DFT results

compound; space group; case; functional; remark; result
MgZn7O8; I-4m2; Ga substituting for Zn (site 2 of 2), 1 in 14; DFT-PBEsol; -; "lattice constant a 6.468 Å; lattice constant c 9.122 Å; mean distance from the doped site to its 4 nearest neighbours 1.890 Å; change in volume per atom 0.687 %"
tetragonal W2MnB2; P4/mbm; Re at the Mn position (Re_{Mn}), site fraction 1/6; DFT-r2SCAN; not the ground state; "lattice constant a 5.827 Å; lattice constant c 3.157 Å; mean distance from the doped site to its 4 nearest neighbours 2.349 Å; change in volume per atom 0.896 %"
orthorhombic Cu3PS4; Pmn2_1; Sb at the P position (Sb_{P}), site fraction 1/8; DFT-r2SCAN; -; "lattice constant a 7.259 Å; lattice constant b 6.327 Å; lattice constant c 6.065 Å; mean distance from the doped site to its 4 nearest neighbours 2.383 Å; change in volume per atom 1.567 %"
tetragonal YSc2Ir3; P4/mmm; -; DFT-r2SCAN; -; "lattice constant a 3.262 Å; lattice constant c 10.00 Å; density 11.79 g/cm³; mean distance to the nearest neighbour 2.814 Å; shortest distance between two atoms 2.779 Å"